Calculated properties

antipolar orthorhombic (Pbca) HfO2 with Zr on 75% of the cation sites, with the dopants filling adjacent cation planes in turn, normal to the polar phase's c axis, stress-free, Zr24Hf8O64 cell by DFT-PBEsol → shortest edge of the pseudocubic cell 5.014 Å, middle edge of the pseudocubic cell 5.065 Å, longest edge of the pseudocubic cell 5.241 Å
am-InGaZnO₄, O atom (bonded to 3 Ga; 2.99 Å from the defect) at an O vacancy holding one H (charge -1; as H on metal; the missing O was bonded to 2 In, 1 Ga and 1 Zn; nearest metals In at 1.6 Å, In at 2.0 Å, Zn at 2.2 Å, Ga at 3.3 Å and Ga at 3.4 Å) by DFT-r2SCAN (remark: not checked against measurements; a learned potential made the glass; metals trap two of the electrons, and in HSE06 such forms are almost never as stable as charge +1; without the cell's charged background, about 0.2 eV higher per unit of positive charge; with the core hole its sign may differ) → initial-state O 1s binding-energy shift (relative to its element's mean in the defect-free film) 0.25 eV, initial-state O 1s binding-energy shift (relative to the same atom without the defect) 0.20 eV
the transition state of the gas-phase protolysis Ir(acac)(cod) + HI → Ir(cod)I + Hacac, singlet path; Hacac: acetylacetone (enol), acac: acetylacetonate, cod: 1,5-cyclooctadiene by ωB97X-D3(BJ) → Ir-O distance (breaking bond) 2.10 Å, Ir-O Mayer bond order (breaking bond) 0.63, H-I distance (breaking bond) 1.89 Å, H-I Mayer bond order (breaking bond) 0.57, Ir-I distance (forming bond) 3.37 Å, Ir-I Mayer bond order (forming bond) 0.22
bare CoSi₂(111) slab whose topmost trilayer is Si–Co–Si, surface Si atom (bonded to 3 Co and 2 Si, and to C of the adsorbate; level with the adsorbate-free surface's top heavy atom) beside intact adsorbed hexafluoroacetylacetone (enol), coverage 0.91 per nm² by r²SCAN on r²SCAN+rVV10 geometries → Bader charge of Si (ground state) 1.00 e, Bader charge of Si (with the core hole, counting its charge) -0.03 e
clean (100) surface of TiN, bis(ethylbenzene)molybdenum adsorbed on a full inhibitor layer of acetic acid (bound by AcOH → C2H3O2* + ½ H2; 5.6 per nm²), 1.78 nm² cell by r²SCAN+rVV10 (remark: not checked against measurements) → molecular adsorption energy (negative if bound) -0.60 eV
an α-In2Se3-type monolayer of Ga2Se3, at +2% biaxial strain, in a form that is polar, but stacked as AbBaC, on the polar form's lattice by r²SCAN+rVV10 (remark: not checked against measurements) → energy relative to the polar form 5.04 meV per 5-atom cell
hydroxylated monoclinic ZrO2(-111), with 4.5 bridging OH per nm², reaction O-H* + HfCp2Cl2 → O-Hf(C5H5)Cl2* + CpH (HfCp2Cl2 = dichlorobis(cyclopentadienyl)hafnium), 1.33 nm² cell by optB88-vdW//r²SCAN+rVV10 (remark: r2SCAN+rVV10 missed its lab check on barriers; a higher saddle may lie on the way; a lower path may exist; includes a rearrangement of the surface; other bonds change too) → activation barrier (from the adsorbed state) 1.15 eV
H-terminated Ge(100)-(2×1) (one H per dimer atom), band of the umbrella of CH3 bonded to N (2 modes per cell) at the reacting site after the step Ge-H* + SiMe3(NMe2) → Ge-NMe2* + SiHMe3, 1.3 nm² cell by r²SCAN+rVV10 (remark: the product may have lower forms) → harmonic wavenumber (intensity-weighted mean) 1436 cm-1, harmonic wavenumber with D in place of H 1071 cm-1
clean C54-TiSi₂(001) slab, surface Si atom (bonded to H, 2 Si and 4 Ti; level with the adsorbate-free surface's top heavy atom) beside reacted PH3 (split into PH2 (on Si and Ti) and H (on Si and Ti)), coverage 0.64 per nm² by RPBE ΔSCF on r²SCAN+rVV10 geometries (remark: its lab check passed, but had no case like this; the thin slab distorts; the surface is metastable, as it has a lower form; other products may be lower) → core-level Si 2p3/2 binding energy (from the Fermi level, calibrated to one measured line) 99.51 eV, core-level Si 2p3/2 binding-energy shift (relative to the substrate's own line) 0.44 eV
Nb in Im3̄m, freestanding 2.97-nm-thick (111)-oriented thin film, 31 atomic layers, 300 K, current along [10-1] by PBEsol + non-self-consistent spin-orbit coupling on rescaled r²SCAN geometries (remark: not checked against measurements; a slightly lower magnetic state may exist) → ballistic conductance per width (Fermi level shifted by -0.2 eV) 35.2 G₀/nm, ballistic conductance per width (Fermi level shifted by -0.1 eV) 30.5 G₀/nm, ballistic conductance per width (Fermi level shifted by +0.1 eV) 26.6 G₀/nm, ballistic conductance per width (Fermi level shifted by +0.2 eV) 26.5 G₀/nm
isolated neutral Al–Ni atom pair, lowest electronic state found, the interaction energy over the bare nuclei's repulsion by scalar-relativistic r²SCAN (remark: not checked against measurements) → screening function (0.2 Å apart) 0.266, screening function (0.25 Å apart) 0.212, screening function (0.3 Å apart) 0.166, screening function (0.35 Å apart) 0.131, screening function (0.4 Å apart) 0.104, screening function (0.45 Å apart) 0.0840
reaction CH₂C* → CHC* + H* on Ru/Si-terminated CsCl-type RuSi(110) by optB88-vdW//rev-vdW-DF2 (remark: not checked against measurements) → reaction energy (each species adsorbed separately) 0.92 eV
α-cristobalite SiO₂(101) surface with 4.9 NH₂/nm², band of the antisymmetric N-H stretch of NH2 bonded to Hf and Si (one mode per cell) at the reacting site after the step N-H* + HfCl4 → N-HfCl3* + HCl, 1.6 nm² cell by rev-vdW-DF2 (remark: not checked against measurements; one of several forms of this termination; the product may have lower forms) → infrared intensity (per cell, field normal to the surface) 8.1 km/mol
clean (0001) facet of Ru, reaction MoO2Cl2 → MoO2Cl* + Cl* at a full inhibitor layer of butylphosphonic acid (bound by BuPO3H2 → PC4H10O3* + ½ H2; 5.7 per nm²), 1.57 nm² cell, gas at 10 Pa by transition-state theory on rev-vdW-DF2//r²SCAN+rVV10 (remark: not checked against measurements; an inhibitor lifts off the surface, over an unknown barrier; includes a rearrangement of the surface; the adsorbed precursor is ionized, so this holds only at about one per cell; the inhibitors move aside, over an unknown barrier; the reference layer relaxed to a lower form; the top may be a constrained point on the way into the layer; with estimated vibrations) → Arrhenius activation energy of the reaction from the adsorbed state (400 °C) 0.69 eV, log10 of the rate constant of the reaction from the adsorbed state in s⁻¹ (400 °C) 7.1, log10 of the forward rate per site in s⁻¹, ignoring the reverse reaction (400 °C) 0.1
Pca21-phase Hf₀.₅Zr₀.₅O₂ doped with 3.12% La and 3.12% Y (cation-site basis) and containing 1.56% compensating O vacancies (O-site basis), stress-free, one quasi-random Hf15Zr15LaYO63 cell, single domain, axis 1 the long one and 3 along the polarization as counted from fluorite by r²SCAN+rVV10 (remark: not checked against measurements) → elastic constant C11 373 GPa, elastic constant C22 370 GPa, elastic constant C33 369 GPa, elastic constant C23 120 GPa, elastic constant C13 113 GPa, elastic constant C12 144 GPa
a (001) superlattice of perovskite SrTiO3 and BaTiO3, 1 and 3 cation planes in turn, stress-free, space group Cm, pseudocubic axes a ≤ b, single domain at 0 K and fixed strain by r²SCAN+rVV10 with PBEsol's Born charges and ε∞ (remark: this method missed its lab check; functionals disagree over twofold along one direction; the cell is polar, so this may be a frozen ferroelectric's response; omits the quantum motion that keeps real SrTiO3 non-polar) → lowest principal static permittivity 38.8, middle principal static permittivity 76.7, highest principal static permittivity 88.6